Simulation summary

HISS predicts that the (001) surface of Mg2Rh (Cmcm) (13.4 Å film) (remark: doubtful: it includes the strain energy of another functional's geometry) has a specific surface energy of 0.83 J/m².
GGA-PBEsol predicts that the (001) surface of MgNiO3 (Pnma) (9.7 Å film) has a specific surface energy of 1.46 J/m².